{"compound": "orthorhombic Al5 Cu1 Sc6", "space_group": "Cmmm, no. 65", "method": "r2SCAN", "avg. Bader charge (Sc) [e]": 1.33, "avg. Bader charge (Cu) [e]": -1.30, "avg. Bader charge (Al) [e]": -1.34}
{"compound": "rhombohedral In3 Te4 Y1", "space_group": "R3̄m, no. 166", "method": "r²SCAN+rVV10", "Te 5p orbital occupancy per atom": 4.4, "tellurium 5p band centre (filled states only, Fermi level at zero) [eV]": -2.99}
{"compound": "trigonal Cd1 Cl6 Tl1 Y1", "space_group": "P3̄1c, no. 163", "method": "r²SCAN+rVV10", "d_NN(Cd–Cl) [angstrom]": 2.63, "d_NN(Y–Cl) [angstrom]": 2.64, "d_NN(Tl–Cl) [angstrom]": 3.16}
{"compound": "orthorhombic Ca1 Co1 Si3", "space_group": "Cmmm, no. 65", "method": "r2SCAN", "worst-axis resistivity scaling figure of merit ρ_0 × λ [×10⁻¹⁶ Ω m²]": 24.7}
{"compound": "trigonal K3 Lu1 O6 Sb2", "space_group": "P3̄m1, no. 164", "method": "r2SCAN", "K 3p orbital occupancy per atom": 6.0, "potassium 3p band centre (filled states only, valence band top at zero) [eV]": -12.47, "Lu 5d orbital occupancy per atom": 1.3, "lutetium 5d band centre (filled states only, valence band top at zero) [eV]": -2.79, "Lu 4f orbital occupancy per atom": 14, "lutetium 4f band centre (filled states only, valence band top at zero) [eV]": -2.07}
{"compound": "CsCl-type RbCl", "method": "r²SCAN+rVV10", "stiffness coefficient c11 [GPa]": 48.3, "stiffness coefficient c12 [GPa]": 11.0, "stiffness coefficient c44 [GPa]": 12.0}
{"compound": "rhombohedral Pt1 Rh3 Sc4", "space_group": "R3̄m, no. 166", "method": "r2SCAN", "ω_p [eV]": 5.34, "rms electron group velocity at E_F [×10⁵ m/s]": 5.79, "ρ·λ [×10⁻¹⁶ Ω m²]": 10.9, "smallest principal plasma frequency [eV]": 5.31, "largest intraband plasma frequency [eV]": 5.36, "product of resistivity and electron mean free path along the most favourable axis [×10⁻¹⁶ Ω m²]": 10.9}
{"compound": "orthorhombic La4 Ni1 Pt3", "space_group": "Pmm2, no. 25", "method": "r2SCAN", "La 5d orbital occupancy per atom": 2.1, "lanthanum 5d band centre (filled states only, Fermi level at zero) [eV]": -2.51, "La 4f orbital occupancy per atom": 0.2, "lanthanum 4f band centre (filled states only, Fermi level at zero) [eV]": -2.27, "Ni 3d orbital occupancy per atom": 8.9, "nickel 3d band centre (filled states only, Fermi level at zero) [eV]": -1.56}